BiCl3 (#176) | optB86b-vdW | calculated E_g^dir: 3.20 eV
BaSrSb2O6 (#146) | r2SCAN meta-GGA | calculated E_g^dir: 2.20 eV
antifluorite K2PtCl6 | HSE06 hybrid DFT | calculated E_g^dir: 3.06 eV
NaVMoO6 (P3), no spin | r2SCAN meta-GGA | calculated E_g^dir: 3.13 eV
CsBiTi2O6 (P4/mmm) | DFT (PBE) | calculated E_g^dir: 2.49 eV
ZnNbVO6 (#8) | HSE06 hybrid DFT | calculated E_g^dir: 3.86 eV
NaBiTi2O6 (P4mm) | HSE06 hybrid DFT | calculated E_g^dir: 3.91 eV [experiment: Na0.5Bi0.5TiO3 (alloy, R3c): optical gap = 3.03 eV (ceramic, direct-gap Tauc extrapolation, UV-visible Tauc plot)]
CaWO4 (#141) | HSE06 hybrid DFT | calculated E_g^dir: 6.02 eV
Ba2LaN2Cl (#7) | HSE06 hybrid DFT | calculated E_g^dir: 2.00 eV
Cs2GeTeSe2 (#12) | r2SCAN meta-GGA | calculated E_g^dir: 1.79 eV
Ba2ZrTiO6 (#225) | HSE06 hybrid DFT | calculated E_g^dir: 3.89 eV
PbFCl-type CaHCl (P4/nmm) | r2SCAN+rVV10 | calculated E_g^dir: 4.19 eV